DFT results

| Formula | Symmetry | Theory | Atomic volume [Å^3/atom] |
|---|---|---|---|
| titanium cobalt platinum silicide (Ti2CoPtSi2) | No. 160 | HSE06 | 15.6 |